Simulation summary

At the r2SCAN meta-GGA level, an H atom (neighbours In at 1.85 Å (which has 4 O); nearest O at 2.55 and 2.62 Å) with the most spin in its sphere at interstitial H (charge 0; as H on metal; nearest metals In at 1.8 Å, Ga at 3.0 Å, Ga at 3.6 Å, Zn at 3.6 Å and Zn at 4.3 Å) in InGaZnO4 in a low-density amorphous state at 4.75 g/cm³ (remark: a learned potential made the glass; the structure isn't a minimum in HSE06; this form is never the stable one in HSE06) shows an integrated s spin density within the atom's PAW sphere of 0.226 electrons.